We ran DD-r2SCAN on Si-site Hg in β-silicon nitride (μ_tot(q = -1) = 1 μB, μ_tot(q = -2) = 0 μB) and found that its E(-/2-) - E_VBM is 2.05 eV and its E_CBM - E(-/2-) is 4.90 eV.
When Si-site Rh in 4H-silicon carbide (most stable geometry for each charge state) is calculated with r2SCAN (remark: not checked against measurements), the acceptor ionization energy (0/-) is 1.88 eV, the shift per unit pressure of the (0/-1) defect level measured from the valence band edge, E_T − E_V is 7 meV/GPa and the pressure coefficient of E_C − ε(0/-1) is -4 meV/GPa.
We ran dielectric-dependent range-separated hybrid r2SCAN on O on Se's site in free-standing monolayer GaSe (remark: depends on the cell's size; the defect holds the carrier little better than the perfect sheet does; such values missed their lab check) and found that its E(-/2-) - E_VBM is 3.89 eV, its E_CBM - E(-/2-) is -0.15 eV and its (-1/-2) transition level referenced to vacuum is -2.90 eV.
When Si-site Au in sinoite (disilicon dinitride oxide) is calculated with HSE06 (remark: spin-orbit coupling matters here, and is left out; less sure for a partly filled d or f shell; the host's gap may be too narrow), the E(2-/3-) - E_VBM is 4.35 eV and the E_CBM - E(2-/3-) is 2.25 eV.
We ran dielectric-dependent range-separated hybrid r2SCAN on P adatom on free-standing monolayer phosphorene (remark: such values missed their lab check) and found that its E(+/0) - E_VBM is 0.82 eV, its donor ionization energy (+/0) is 1.33 eV, its (+1/0) transition level referenced to vacuum is -4.94 eV, its acceptor ionization energy (0/-) is 1.54 eV, its E_CBM - E(0/-) is 0.61 eV and its (0/-1) transition level referenced to vacuum is -4.22 eV.
We ran DD-r2SCAN on O-site S in m-hafnium oxide (O sublattice position coordinated by 3 Hf atoms, mean separation 2.08 Å, total spin magnetization 1 μB (charge state +1), 0 μB (charge state 0)) (remark: it has rearranged away from the named sites; one charge is never the lowest (negative U)) and found that its E(+/0) - E_VBM is 1.95 eV and its donor ionization energy (+/0) is 4.63 eV.
We ran dielectric-dependent range-separated hybrid r2SCAN on h-BN (monolayer, freestanding) with C_B and an adjacent H adatom (remark: a charge is only barely stable; such values missed their lab check) and found that its acceptor ionization energy (0/-) is 7.68 eV and its (0/-1) transition level referenced to vacuum is -0.16 eV.
When a Mo interstitial defect in rutile titanium dioxide is calculated with r2SCAN with HSE06 band edges (remark: a lower state may be missing; the guest may have taken a host atom's site; less sure for a partly filled d or f shell; an unsure finite-size correction; the host's gap is unsure), the E(6+/5+) - E_VBM is 2.37 eV and the E_CBM - E(6+/5+) is 1.01 eV.
When WSe2 (2H, freestanding monolayer) with an in-plane pair of adjacent V_Se defects is calculated with r2SCAN+rVV10 (remark: such values missed their lab check), the acceptor ionization energy (0/-) is 1.35 eV, the E_CBM - E(0/-) is 0.36 eV, the (0/-1) transition level referenced to vacuum is -4.00 eV, the E(-/2-) - E_VBM is 2.16 eV, the E_CBM - E(-/2-) is -0.45 eV and the (-1/-2) transition level referenced to vacuum is -3.19 eV.
When Ga-site Hf in indium gallium zinc oxide in R3m, #160 is calculated with r2SCAN with HSE06 band edges + a hydrogenic model with r2SCAN's band mass (remark: spin-orbit coupling matters here, and is left out; less sure for a partly filled d or f shell; the host's gap may be too narrow; this method missed its lab check), the E(+/0) - E_VBM is 3.00 eV and the donor ionization energy (+/0) is 0.03 eV.
We ran r2SCAN on O interstitial in 2:1:1 (In:Ga:Zn) amorphous In-Ga-Zn oxide (at a site where it rests at charge 0 as a peroxide ion, with O bonded to In at 2.25 Å, In at 2.30 Å, In at 2.63 Å, and O bonded to In at 2.18 Å, In at 2.29 Å, In at 2.30 Å) (remark: a learned potential made the glass; not checked against measurements, and a related check on crystals missed; one site in one model; includes a lasting rearrangement of the glass) and found that its E(0/2-) - E_VBM is 0.34 eV.
We ran HSE06 on interstitial P in C in Fd-3m (remark: a lower state may be missing; the host's gap may be too narrow; this method missed its lab check) and found that its E(+/0) - E_VBM is 1.58 eV, its donor ionization energy (+/0) is 3.72 eV, its acceptor ionization energy (0/-) is 4.11 eV and its E_CBM - E(0/-) is 1.18 eV.
We ran HSE06 on a vacancy on the N sublattice in wurtzite aluminum nitride (μ_tot(q = +3) = 0 μB, μ_tot(q = +2) = 1 μB) and found that its E(3+/2+) - E_VBM is 0.83 eV and its E_CBM - E(3+/2+) is 4.76 eV.
When Al on Si's site in alpha-quartz SiO2 in P3221 (net spin 1 μB at charge 0 and 0 μB at charge -1) is calculated with r2SCAN (remark: this method missed its lab check), the acceptor ionization energy (0/-) is 0.85 eV and the E_CBM - E(0/-) is 5.75 eV.
When B on Te's site in ZnTe in F-43m is calculated with HSE06 + a hydrogenic model with r2SCAN's band mass (remark: spin-orbit coupling matters here, and is left out), the acceptor ionization energy (0/-) is 0.07 eV and the E_CBM - E(0/-) is 2.25 eV.
When substitutional O on the Te site in freestanding 2H-MoTe2 monolayer is calculated with dielectric-dependent range-separated hybrid r2SCAN (remark: the defect holds the carrier little better than the perfect sheet does; such values missed their lab check), the acceptor ionization energy (0/-) is 1.73 eV, the E_CBM - E(0/-) is 0.17 eV and the (0/-1) transition level referenced to vacuum is -3.67 eV.